DFT results

According to PET-OMAD-S (machine-learned potential), Ag2Hg (P63/mmc) (remark: without LO-TO splitting) has a maximum zone-center phonon frequency (no LO-TO splitting) of 151 cm^-1.
At the MACE-MPA-0 (machine-learned potential) level, L10 TiGa (P4/mmm, tetragonal) (+2.4% [001] uniaxial strain, lateral dimensions fixed) (remark: without LO-TO splitting) shows a maximum zone-center phonon frequency (no LO-TO splitting) of 222 cm^-1.
At the DFT-LDA level, Al4 As1 P2 Sb1 (Pmm2, orthorhombic) (remark: without LO-TO splitting) shows a maximum zone-center phonon frequency (no LO-TO splitting) of 407 cm^-1.
According to PBE+D3, antiperovskite Li3OBr (Pm-3m) (remark: without LO-TO splitting) has a maximum zone-center phonon frequency (no LO-TO splitting) of 507 cm^-1.
At the rigid-ion Morse (force field) level, Ba3ZrSn2O9 (barium zirconium tin oxide) (Cmmm, orthorhombic) (remark: without LO-TO splitting) shows a maximum zone-center phonon frequency (no LO-TO splitting) of 855 cm^-1.
According to PET-OMat-S (machine-learned potential), MgAl (R-3m) (remark: without LO-TO splitting) has a maximum zone-center phonon frequency (no LO-TO splitting) of 288 cm^-1.
At the GGA-PBE level, C (Fd-3m, cubic) (remark: without LO-TO splitting) shows a maximum zone-center phonon frequency (no LO-TO splitting) of 1294 cm^-1. Measurements on it find a highest zone-centre phonon of 1332 cm⁻¹ (diamond, single crystal, T2g, Raman).
At the GGA-PBEsol level, rock-salt SrS (remark: without LO-TO splitting) shows a maximum zone-center phonon frequency (no LO-TO splitting) of 181 cm^-1. In the lab, SrS (Fm-3m) shows a zone-centre TO phonon of 185 cm⁻¹.